Simulation summary

Calculations on Ga on Si's site next to O on C's site in 4H-SiC [P63mc] (4H polytype, charge +1, on the Si site with 4 C at 1.89 to 1.90 Å and the C site with 4 Si at 1.88 to 1.90 Å) with r2SCAN (remark: such values missed their lab check) yield a ΔEB(Si 2p) relative to the perfect crystal (initial state, mean of 3 atoms 2.5 Å from the defect centre) of 1.43 eV, a ΔEB(C 1s) relative to the perfect crystal (initial state, mean of 3 atoms 2.5 Å from the defect centre) of 0.12 eV, a ΔEB(C 1s) relative to the perfect crystal (initial state, mean of 5 atoms 3.2 Å from the defect centre) of 0.63 eV, a ΔEB(C 1s) relative to the perfect crystal (initial state, mean of 3 atoms 3.9 Å from the defect centre) of 0.56 eV and a ΔEB(Si 2p) relative to the perfect crystal (initial state, mean of 3 atoms 3.9 Å from the defect centre) of 0.22 eV.